Computed values

La4AsTe7 (P-4m2) by r2SCAN+rVV10 -> nearest neighbours (As–Te) 3.15 Å, nearest neighbours (Te–Te) 3.15 Å, nearest neighbours (La–Te) 3.27 Å
ordered Sr0.75Ca0.25Au (Im-3m) by r²SCAN -> nearest neighbours (Ca–Au) 3.26 Å, nearest neighbours (Sr–Au) 3.26 Å
Au2AgCa3 (P4/mmm) by r²SCAN -> nearest neighbours (Ca–Au) 3.10 Å, nearest neighbours (Ca–Ag) 3.20 Å
PtRhCo (I4mm) by r²SCAN -> nearest neighbours (Co–Rh) 2.55 Å, nearest neighbours (Co–Pt) 2.64 Å